compound & system & functional & shortest C-Mo distance [Å] & Bader charge of the C solute [e] & Voronoi volume of the C solute [Å³] \\
\hline
interstitial C at a Σ17 61.9° (1 $\bar{5}$ 5)/($\bar{7}$ $\bar{1}$ 1) asymmetric GB in bcc Mo & site ranked 48 of 64 by stability with a machine-learned interatomic potential (1 = most stable), 0.71 solute atoms/nm² & r²SCAN & 1.95 & -1.54 & 9.5 \\